Simulation summary

compound	symmetry	case	method	remark	result
monoclinic ZrO$_2$	-	Ca at the Zr position, charge -1, spin 1/2, about C1 symmetry, nucleus: Zr with 7 O at 2.05 to 2.26 Å, 4.77 Å from the atom with the most spin	DD-PBE0 on HSE06 geometries	this charge is never the stable one	⁹¹Zr quadrupole coupling constant C$_Q$ -26.2 MHz; Voronoi spin population of the atom 0.001 electrons
Hf1 O4 Zr1	Pc, no. 7	complex formed by F at the O position and La at the Zr position, polar orthorhombic phase, Hf and Zr in alternate (001) planes, charge -1, spin 1/2, on the O site with 1 Hf and 2 Zr at a mean 2.11 Å, about C1 symmetry, nucleus: Zr with 6 O at 2.11 to 2.42 Å and 1 F at 2.17 Å, with the most spin	DD-PBE0 on HSE06 geometries	not checked against measurements; this charge is never the stable one	⁹¹Zr quadrupole coupling constant C$_Q$ 21.6 MHz